DFT results

[r²SCAN] Sb₄PAs₃ (space group Pmm2, no. 25), keeping the In₄PAs₃ lattice: theoretical band-gap energy = 0.00 eV
[GFN1-xTB (tight binding)] WNbSe₄ (space group P-6m2, no. 187), biaxially strained by -3.6% in the (0001) plane, cell otherwise fixed: theoretical band-gap energy = 0.00 eV
[PBE0@PBE] tin diselenide, 2D form: theoretical band-gap energy = 2.08 eV
[PBE] Pt₂TiS₂Se₄, 2D form: theoretical band-gap energy = 0.61 eV
[HSE06] InBNP (space group P3m1, no. 156), biaxially strained by -2.4% in the (0001) plane, cell otherwise fixed: theoretical band-gap energy = 0.69 eV
[HSE06] ordered Sr₀.₅Ca₀.₅O (space group P-6m2, no. 187): theoretical band-gap energy = 4.66 eV
[PBE] VW₃S₈ (space group Pmm2, no. 25), +2.4% shear, axes [001] and [100]: theoretical band-gap energy = 0.00 eV
[PBE0@PBE] ordered Hf₀.₅Zr₀.₅Si₀.₅Ge₀.₅O₄ (space group I-4, no. 82), +1.12% shear, axes [110] and [001]: theoretical band-gap energy = 6.87 eV
[PBEsol] ordered Mg₀.₅Cd₀.₅SnO₃ (space group R3, no. 146), at 9 gigapascals: theoretical band-gap energy = 1.79 eV
[PBE+D3(BJ)] SnTiS₄ (space group P3m1, no. 156), keeping the ZrSnS₄ lattice: theoretical band-gap energy = 0.45 eV
[r²SCAN] TaVO5 (space group I4mm), at 6 GPa: theoretical band-gap energy = 0.50 eV
[HSE06] Pb3Tl2O5F2 (space group I4/mmm), on the lattice of Pb3In2O5F2: theoretical band-gap energy = 1.31 eV
[HSE06@PBE] anatase-type SnO2 (space group I41/amd), +2.4% biaxial strain in the (001) plane: theoretical band-gap energy = 3.06 eV [experiment: unstrained SnO2 (P42/mnm): band gap = 3.6 eV (bulk)]
[PBEsol] Sn₂SiGe₃ (space group Imm2, no. 44), -0.5% (001) biaxial strain: theoretical band-gap energy = 0.00 eV
[revPBE] NiCoFe₂B₂ (space group Fmm2, no. 42), +0.75% (001) biaxial strain: theoretical band-gap energy = 0.00 eV
[RPBE] TiSiC₂ (space group P3m1, no. 156), +1.2% (0001) biaxial strain: theoretical band-gap energy = 1.14 eV